Simulation summary

amorphous Ga-Zn oxide (Ga:Zn = 1:2), O atom (neighbours Zn at 1.85 Å (which has 3 O), Zn at 1.94 Å (4 O), Zn at 1.99 Å (5 O), Zn at 2.48 Å (5 O)), defect-free, quenched sample 4, 1 eV broadening, energy scale calibrated to ZnO's measured peak by r2SCAN with a full core hole (remark: such values missed their lab check; a learned potential made the glass) → onset of the O K-edge absorption (where the cross-section reaches 0.25 Mb) 531.50 eV, centroid of the O K-edge absorption (over 528 to 548 eV) 538.63 eV, peak energy of the O K-edge absorption (1st of 4 peaks) 533.4 eV, peak energy of the O K-edge absorption (2nd of 4 peaks) 535.0 eV, peak energy of the O K-edge absorption (3rd of 4 peaks) 539.5 eV, peak energy of the O K-edge absorption (4th of 4 peaks) 542.1 eV